{"formula": "FePd8CuNi", "sg": "Cm", "xc": "r2SCAN", "average distance from Cu to its 12 nearest neighbors [Å]": 2.698, "average distance from Ni to its 12 nearest neighbors [Å]": 2.694}
{"formula": "PdCuAu3", "sg": "Cm, No. 8", "xc": "r2SCAN", "average distance from Cu to its 12 nearest neighbors [Å]": 2.815, "average distance from Au to its 12 nearest neighbors [Å]": 2.828}
{"formula": "Zn2CuAg", "sg": "Imma", "xc": "r2SCAN", "average distance from Cu to its 12 nearest neighbors [Å]": 2.715}
{"formula": "NiAg2Cu2Ir2", "sg": "Cm, No. 8", "xc": "r2SCAN", "average distance from Cu to its 12 nearest neighbors [Å]": 2.692, "average distance from Ir to its 12 nearest neighbors [Å]": 2.694}